1. LaAlTe2 (P1): MACE-MPA-0 (machine-learned potential) V/N 30 A^3/atom
2. Cl5IP3Rh3 (P31m, No. 157): LDA (remark: doubtful) ε∞ (isotropic average) 8.196, n_avg (long-wavelength limit, mean over directions) 2.863
3. Ag5Ge (Amm2): PET-OMat-S (machine-learned potential) V/N 18 A^3/atom
4. BiLiRuZr (F-43m, No. 216): HSE06 computed smallest valence-to-conduction band gap at the same k-point 1.601 eV
5. Ga2S2Te (I41md, No. 109), (110) plane strained biaxially by +0.75%: LDA computed smallest valence-to-conduction band gap at the same k-point 1.936 eV
6. AlO6Pb2Ta (Fm-3m, No. 225), 1.5 GPa: HSE06 computed smallest valence-to-conduction band gap at the same k-point 3.772 eV
7. ordered Ga0.875Al0.125Se (P3m1, No. 156): rVV10 electron effective mass 0.08 mₑ
8. AlRh2Zn (Fm-3m, No. 225): LDA lowest zone-center optical phonon frequency (negative if imaginary) 205.2 cm⁻¹
9. ordered Mg0.25Cd0.5Zn0.25Te (Cm, No. 8): BEEF-vdW directionally averaged hole effective mass (harmonic mean) 0.278 mₑ, Voigt–Reuss–Hill shear modulus 13.24 GPa, VRH Young's modulus 35.16 GPa, ω_max(Γ) of the simulation cell 249.6 cm⁻¹, mixing enthalpy with respect to Cm Cd3ZnTe4 and Cm Mg3ZnTe4 0.723 meV/atom, Poisson's ratio (Hill) 0.327
10. KNa2BiBr6 (R3): MACE-MPA-0 (machine-learned potential) second-order elastic constant C44 6.53 GPa, Poisson's ratio (Hill) 0.328, polycrystalline longitudinal elastic wave velocity vl 2.459 km s⁻¹, shear sound speed (polycrystalline) 1.244 km s⁻¹, Debye temperature from elastic wave velocities 126.3 K
11. BiGaO6Zn2 (R3, No. 146): GW (G0W0@HSE06) computed energy band gap 2.3 eV
12. InSr3 (P4/mmm, No. 123): PBEsol second-order elastic constant C13 14.57 GPa, second-order elastic constant C33 21.77 GPa, second-order elastic constant C44 13.79 GPa, orientationally averaged unscreened plasma frequency 3.111 eV, basal-plane Drude plasma energy ħω_p 3.132 eV, bare c-axis plasma frequency ωp,c 3.070 eV
13. ordered Rb0.5K0.5LiSe (P4mm, No. 99): LDA computed energy band gap 2.5 eV
14. Al2AsB4N5 (R3, No. 146): r²SCAN directionally averaged hole effective mass (harmonic mean) 1.172 mₑ, Voigt–Reuss–Hill shear modulus 130.2 GPa, VRH Young's modulus 323.4 GPa, second-order elastic constant C11 502.2 GPa, second-order elastic constant C12 136.1 GPa
15. In4LuS8Sc (C2/m, No. 12): PBEsol V/N 23 A^3/atom
16. ordered Zr0.5Ti1.5OS (P3m1, No. 156), in the ZrTi3C2S2 lattice: r2SCAN-L computed energy band gap 0.0 eV
17. AgO3Ru (Pmmm, No. 47): r2SCAN+rVV10 density of states within about 0.2 eV of the Fermi energy 0.497 states/eV per atom
18. ordered Hg0.2Zn0.8S0.2Te0.8 (R3m, No. 160), +1% uniaxial strain parallel to [1-100]: r2SCAN-L (remark: doubtful: the gap is so narrow that the bands may be crossed or inverted) computed energy band gap 0.1 eV
19. I6InNa2Y (R3, No. 146): PBEsol V/N 40 A^3/atom
20. Na2NiO2 (P-3m1, No. 164): PBEsol bulk modulus K 40 GPa
21. CGe2Sn7 (R3m, No. 160): r²SCAN density of states within about 0.2 eV of the Fermi energy 0.167 states/eV per atom
22. AsLi2Na (R3m, No. 160): SG4 (remark: without LO-TO splitting) ω_max(Γ) 443 cm⁻¹
23. niobium disulfide (R-3m, No. 166), 1 GPa: HSE06+D3(BJ) lowest zone-center optical phonon frequency (negative if imaginary) 241.1 cm⁻¹
24. Ga3Ge2IrMg3 (P-62m, No. 189): mBEEF (remark: doubtful) density of states within about 0.2 eV of the Fermi energy 0.348 states/eV per atom